DFT results

pristine InP(110), reaction SiH4(g) → SiH3* + H* (dissociative adsorption; SiH3 goes to the P atom and H to the In atom) at two top atoms that surface each other across a trough (bare In and bare P), calculated in a cell of 1.47 square nanometers
functional: rev-vdW-DF2//r²SCAN+rVV10
remark: not checked against measurements
pre-reaction adsorption energy (negative = energetically favorable): -0.32 eV
relative energy of the product (non-interacting reactants taken as zero): -0.27 eV

β-Si₃N₄(0001) terminated with 6.0 NH₂ and 6.0 NH groups per nm², reaction Hf-N-H* + Ti(NMe2)4 → Hf-N-Ti(NMe2)3* + HNMe2 (next cycle's ligand exchange; following N-H* + HfCl4 → N-HfCl3* + HCl and then N-HfCl3* + NH3 → N-HfCl2(NH2)* + HCl and then N-HfCl2(NH2)* + NH3 → N-HfCl(NH2)2* + HCl and then N-HfCl(NH2)2* + NH3 → N-Hf(NH2)3* + HCl; the grafted Hf is bonded to one N and two NH2 of the surface), cell cross-section 1.50 nm² parallel to the surface
functional: ωB97M-V//r²SCAN+rVV10
remark: not checked against measurements
ΔE_ads before reaction (negative if bound): -0.86 eV
E_rxn (separated products vs. separated reactants): -0.45 eV
reaction energy from separated reactants to separated products, best site found: -0.83 eV
energy of the adsorbed products relative to the separated reactants, before desorption: -0.94 eV
energy cost of desorbing the gaseous product from the surface: 0.49 eV

amorphous SiO₂ with a free OH density of 1.4 nm⁻², etch step (*O)2SiF2 + Cl2(g) → (*O)SiClF2 + *OCl (Cl2 breaking the Si-O back bond; once the site has reacted with 1 HF), 1.45 nm² slab cell, reaction at the Si with starting bonds of 1.58 and 1.58 Å to F and 1.59 and 1.60 Å to O, of which the 1.59 Å one is cleaved
functional: HSE06-D3(BJ)//r²SCAN+rVV10 with a ωB97M-V cluster correction
remark: not checked against measurements; one patch of a glass that a learned potential made; one site of one small amorphous model; the surface is metastable, as it has a lower form
energy of adsorption before reaction (negative = favourable): -0.39 eV
E_rxn (product minus isolated reactants): 1.21 eV

Si(100)-(2×1), with one Cl on each dimer atom, etch step (*O)(*Si)(*SiCl)SiCl + HCl(g) → (*Si)(*SiCl)SiCl2···*OH (HCl adding across the Si-O back bond; O inserted in one of its back bonds), 1.18 nm² cell
functional: rev-vdW-DF2//r²SCAN+rVV10
remark: not checked against measurements
energy of adsorption before reaction (negative = favourable): -0.15 eV
E_rxn (product minus isolated reactants): 0.93 eV
net energy change from non-interacting reactants to product at the preferred site among those tested: 0.82 eV

bare Ru(0001), etch step HCl(g) → Cl (on 3 Ru) + H (on 3 Ru) (HCl breaking its H-Cl bond), 1.01 nm² cell
functional: RPBE//r²SCAN+rVV10
remark: not checked against measurements
adsorption energy of the reactant in the initial state, negative when bound: 0.14 eV
energy change from the separated reactants to the product: -1.54 eV

clean Ag(111), etch step HBr(g) → Br (on 3 Ag) + H (on 3 Ag) (HBr breaking its H-Br bond), simulation cell with a 1.15 nm² cross-section parallel to the surface
functional: r²SCAN+rVV10
remark: not checked against measurements
adsorption energy of the reactant in the initial state, negative when bound: -0.30 eV
energy change from the separated reactants to the product: -1.28 eV

Si0.5Ge0.5(100)-(2×1), with one H on each dimer atom, etch step (*Ge)(*GeH)(*Si)SiH + HF(g) → (*Ge)(*GeH)SiHF + *SiH (HF breaking the Si-Si back bond), at the Si that starts bonded to H at 1.49, Si at 2.36, Ge at 2.40 and Ge at 2.45 Å, whose 2.36 Å bond breaks, 1.22 nm² cell
functional: r²SCAN+rVV10
remark: not checked against measurements; one random arrangement of the alloy
energy of adsorption before reaction (negative = favourable): -0.24 eV
E_rxn (product minus isolated reactants): -0.62 eV

bare (010) face of beta-phase Ga₂O₃, ligand transfer O* + COCl2 → O-COCl* + Cl*, which hands Cl to a top Ga atom (originally bonded to 3 O), simulation cell with a 1.37 nm² cross-section parallel to the surface
functional: rev-vdW-DF2//r²SCAN+rVV10
remark: not checked against measurements; the surface is metastable, as it has a lower form
adsorption energy of the reactant in the initial state, negative when bound: -0.75 eV
energy change from the separated reactants to the product: -2.58 eV
energy change of reaction from isolated reactants to product, best site found: -3.29 eV

hydroxylated monoclinic HfO₂(1̄11) with 2.3×10¹⁴ cm⁻² terminal and 2.3×10¹⁴ cm⁻² bridging OH groups, reaction O-H* + Ru(EtCp)(dmpd) → O-Ru(EtCp)* + Hdmpd (first ligand exchange; dmpd = 2,4-dimethylpentadienyl), cell cross-section 1.31 nm² parallel to the surface
functional: r²SCAN+rVV10
remark: not checked against measurements
ΔE_ads before reaction (negative if bound): -1.11 eV
E_rxn (separated products vs. separated reactants): 1.23 eV
reaction energy from separated reactants to separated products, best site found: 0.11 eV
energy of the adsorbed products relative to the separated reactants, before desorption: -0.55 eV
energy cost of desorbing the gaseous product from the surface: 1.78 eV

clean α-Al₂O₃(0001) surface, etch step CH3Cl(g) → CH3 (on 1 O) + Cl (on 1 Al) (CH3Cl breaking its C-Cl bond), simulation cell with a 1.37 nm² cross-section parallel to the surface
functional: RPBE//r²SCAN+rVV10
remark: not checked against measurements
adsorption energy of the reactant in the initial state, negative when bound: -0.34 eV
energy change from the separated reactants to the product: -1.02 eV

bare InAs(110), etch step HBr(g) → Br (on 1 In) + H (on 1 As) (HBr splitting its H-Br bond, starting over In and As), 1.57 nm² cell
functional: r²SCAN+rVV10
remark: not checked against measurements
adsorption energy of the reactant in the initial state, negative when bound: -0.39 eV
energy change from the separated reactants to the product: -1.43 eV

β-ZrF4(100) with one added ZrF4 unit, ligand transfer F* + SiCl2(CH3)2 → Cl* + SiFCl(CH3)2, which hands Cl to the added Zr atom (originally bonded to 6 F), 1.54 nm² cell
functional: HSE06-D3(BJ)//r²SCAN+rVV10
remark: not checked against measurements
adsorption energy of the reactant in the initial state, negative when bound: -0.67 eV
reaction energy at infinite separation of both reactants and products: -0.02 eV
ΔE from separated reactants to adsorbed products, prior to desorption: -0.91 eV
desorption energy of the gaseous reaction product: 0.89 eV
E_rxn for the most stable form of the surface found, isolated reactants to isolated products: -0.17 eV

six-coordinate site of α-AlF₃(011̄2), ligand transfer F* + GeCl4 → Cl* + GeFCl3, which hands Cl to a top Al atom (originally bonded to 6 F), simulation cell with a 1.92 nm² cross-section parallel to the surface
functional: HSE06-D3(BJ)//r²SCAN+rVV10
remark: not checked against measurements
adsorption energy of the reactant in the initial state, negative when bound: -0.66 eV
reaction energy at infinite separation of both reactants and products: 0.42 eV
ΔE from separated reactants to adsorbed products, prior to desorption: -0.86 eV
desorption energy of the gaseous reaction product: 1.28 eV

HfF₄(100) with a single extra HfF₄ formula unit, ligand transfer F* + SiHCl(CH3)2 → Cl* + SiHF(CH3)2, which hands Cl to the added Hf atom (originally bonded to 6 F), simulation cell with a 1.52 nm² cross-section parallel to the surface
functional: HSE06-D3(BJ)//r²SCAN+rVV10
remark: not checked against measurements
adsorption energy of the reactant in the initial state, negative when bound: -0.79 eV
reaction energy at infinite separation of both reactants and products: -0.13 eV
ΔE from separated reactants to adsorbed products, prior to desorption: -0.92 eV
desorption energy of the gaseous reaction product: 0.80 eV

clean In₂O₃(111), bixbyite (D5_3) structure, ligand transfer O* + NbCl5 → O-NbCl4* + Cl*, which hands Cl to a top In atom (originally bonded to 5 O), simulation cell with a 1.78 nm² cross-section parallel to the surface
functional: r²SCAN+rVV10
remark: not checked against measurements
adsorption energy of the reactant in the initial state, negative when bound: -2.88 eV

Ge(100)(2×1) with two H atoms per dimer (one on each Ge), etch step (*Ge)GeF3 + HCl(g) → *GeH + GeClF3(g) (HCl breaking the last Ge-Ge back bond; once the site has reacted with 2 HF), computational cell spanning 1.28 nm² in the surface plane
functional: RPBE//r²SCAN+rVV10
remark: not checked against measurements
energy of adsorption before reaction (negative = favourable): 0.01 eV
ΔE_rxn (separated reactants → separated products, best site found): -0.19 eV